formula, space group, case, method, result
palladium platinum silicide PdPt2Si4, "R-3m, rhombohedral", -, DFT-r2SCAN, heat of formation -0.48 eV atom⁻¹
SnIBr2, C2/m, "-3% biaxial strain in the (001) plane, other dimensions held", rev-vdW-DF2, calculated bandgap 1.55 eV
Ti2Fe2Rh2SiAl, P-4m2, on the lattice of Ti2Fe2Rh2GaAl, PET-OMat-S (machine-learned potential), G_H 87.07 GPa; aggregate Young's modulus Y (VRH) 226.9 GPa; C11 316.1 GPa; C12 115.5 GPa; C13 144.6 GPa; C33 284.7 GPa
molybdenum cobalt germanide Mo2CoGe, "F-43m, cubic", -, DFT-PBEsol, net magnetic moment μ 0.21 μB per atom
Al-W compound AlW5, "C2/m, monoclinic", -, DFT-r2SCAN, average distance from the Al site to its 8 nearest neighbors 2.771 Å
Ti2Ru2Co2ZnAl, P-4m2, -, DFT-r2SCAN, calculated density 8.139 g/cm³; average nearest-neighbor distance ⟨d_NN⟩ 2.557 Å; lattice parameter a 4.183 Å; lattice parameter c 5.924 Å; average distance from the Ru site to its 8 nearest neighbors 2.563 Å
cadmium tungsten niobium nitride Cd2WNbN4, "P-6m2, hexagonal", at 2.5 GPa, DFT-r2SCAN, volumetric change -1.075 %
Pt2NiAgTi8, P2/m, -, EAM (force field), G_H 34.96 GPa; aggregate Young's modulus Y (VRH) 95.68 GPa; Poisson's ratio (Voigt–Reuss–Hill average) 0.368; longitudinal wave velocity of the polycrystalline aggregate 4.622 km s⁻¹; isotropic aggregate V_S 2.110 km s⁻¹; Debye temperature from elastic constants 277.8 K